Calculated properties

A Zn atom (bonded to 4 O; 3.52 Å from the defect) at an O vacancy (charge +2; the missing O was bonded to 1 In and 3 Zn; nearest metals Zn at 2.1 Å, Zn at 2.1 Å, In at 2.5 Å, Zn at 2.8 Å and In at 3.3 Å) in amorphous In-Zn oxide (In:Zn = 1:3) was studied in r²SCAN (remark: not checked against measurements; a learned potential made the glass; without the cell's charged background, about 0.2 eV higher per unit of positive charge; with the core hole its sign may differ), where its initial-state ΔBE(Zn 1s) vs. the Zn mean in the defect-free film equals -0.32 eV and its initial-state chemical shift of the Zn 1s XPS binding energy from the same atom's defect-free value equals 0.05 eV.

Within r²SCAN, a Zn atom (bonded to 3 O; to 4 O without the defect; 1.84 Å from the defect) at an O vacancy (charge 0; the missing O was bonded to 1 Ga and 3 Zn; nearest metals Zn at 1.4 Å, Zn at 1.8 Å, Zn at 1.8 Å, Ga at 3.2 Å and Zn at 3.2 Å) in amorphous gallium zinc oxide with an atomic Ga:Zn ratio of 1:2 (remark: not checked against measurements; a learned potential made the glass; includes a lasting rearrangement of the glass; with the core hole its sign may differ) is found to have an initial-state ΔBE(Zn 1s) vs. the Zn mean in the defect-free film of 0.53 eV and an initial-state chemical shift of the Zn 1s XPS binding energy from the same atom's defect-free value of 0.66 eV.